MgLuAlO4 (11-20) surface (R3m, rhombohedral), 6.7 Å thick
functional: SevenNet-l3i5 (machine-learned potential)
surface energy: 1.11 J/m²

Pb2SnSTe2 (11-20) surface (P-3m1, trigonal), 4.4 Å thick
functional: GGA-PBEsol
surface energy: 0.25 J/m²

Ag2GeS3 (Cc), (010) surface, 6.0 Å film
functional: GGA-PBEsol
electron affinity: 4.94 eV

Zr5RuSb3 (P6_3/mcm, hexagonal), neutral Ru-on-Zr antisite (Ru_Zr) (7-fold site), 36-atom cell, μi = μi(pure element)
functional: HSE
remark: doubtful: it includes the strain energy of another functional's geometry
formation energy: 1.25 eV

NbO (Pm-3m), Li substituting for Nb, 16.7% Li
functional: HSE
density of states within about 0.4 eV of the Fermi level: 0.305 states/eV per atom

Y2Ni2Cu3 (100) surface (C2/m, monoclinic), 13.2 Å thick
functional: BEEF-vdW
density of states within about 0.2 eV of the Fermi level: 0.548 states/eV per atom

Zr6FeSb2 (P31m), Hf substituting for Zr (14-fold site), 1 in 18
functional: r²SCAN+SOC
remark: doubtful: it includes the strain energy of another functional's geometry
substitution energy: 0.03 eV

MnCoP6 (C2/m), neutral P vacancy (site 2 of 4), 32-atom cell
functional: r²SCAN+rVV10
density of states within about 0.4 eV of the Fermi level: 0.263 states/eV per atom
spin polarisation near the Fermi level: -73.26 %
net spin moment of the cell: 6.953 μB
largest spin moment on one atom: 2.808 μB

La5SnTe4 (100) surface (I4/m, tetragonal), 10.2 Å thick
functional: HSE03
remark: doubtful: it includes the strain energy of another functional's geometry
surface energy: 0.68 J/m²

IrNiCu2Al4 (Cmm2, orthorhombic), neutral Ir-site vacancy (V_Ir), 32-atom cell, μi = μi(pure element)
functional: GGA-PBEsol
formation energy: 2.90 eV

Au4InGa2 (R-3m, rhombohedral)
functional: GGA-PBEsol
formation energy: -0.12 eV per atom

ZrMo2Se4Te2, neutral Mo-site vacancy (V_Mo) (next to 3 Se and 3 Te) in a sheet, 27 atoms per supercell
functional: LDA
density of states within about 0.4 eV of the Fermi level: 0.452 states/eV per atom

Ga3SeS2 (Cm, monoclinic), freestanding sheet, 2 monolayers
functional: HSE06+D3(BJ)
remark: doubtful
electron affinity: 3.35 eV

TiFePt2 (100) surface (I4/mmm, tetragonal), 3.8 Å thick
functional: PET-OMat-S (machine-learned potential)
surface energy: 2.09 J/m²

MgY2HfO6 (R3, rhombohedral), neutral Y-site vacancy (V_Y) (site 2 of 2), 40 atoms per supercell
functional: r²SCAN
calculated widest gap near the Fermi level: 4.466 eV
calculated gap between filled and empty levels: 0.611 eV

ZrTiCSe (P6_3mc, hexagonal), neutral Ti self-interstitial (Ti_i), 32-atom cell, μi = μi(pure element)
functional: r²SCAN
formation energy: 4.43 eV